gaseous TiH2, name: titanium dihydride by ωB97M-V//ωB97X-D3(BJ) (remark: a ground state's spin is unsure) -> Ti 3d share of the extra electron's orbital in the relaxed anion 97 %, root-mean-square radius of the extra electron's orbital in the relaxed anion 1.1 Å
gaseous TiCpMe2, name: (cyclopentadienyl)dimethyltitanium by ωB97M-V//ωB97X-D3(BJ) -> Ti 3d share of the extra electron's orbital in the relaxed anion 88 %, C 2p share of the extra electron's orbital in the relaxed anion 7 %, root-mean-square radius of the extra electron's orbital in the relaxed anion 1.3 Å
gaseous TiCl3(OCH2CF3), name: trichloro(2,2,2-trifluoroethoxo)titanium by ωB97M-V//ωB97X-D3(BJ) -> Ti 3d share of the extra electron's orbital in the relaxed anion 74 %, Cl 3p share of the extra electron's orbital in the relaxed anion 15 %, share of the extra electron's orbital in the relaxed anion that lies outside the free atoms' occupied shells 9 %, root-mean-square radius of the extra electron's orbital in the relaxed anion 1.3 Å
gaseous TiCp(NMe2), name: (cyclopentadienyl)(dimethylamido)titanium by ωB97M-V//ωB97X-D3(BJ) (remark: a ground state's spin is unsure; more diffuse functions might bind the anion more) -> Ti 3d share of the extra electron's orbital in the relaxed anion 87 %, C 2p share of the extra electron's orbital in the relaxed anion 10 %, root-mean-square radius of the extra electron's orbital in the relaxed anion 1.5 Å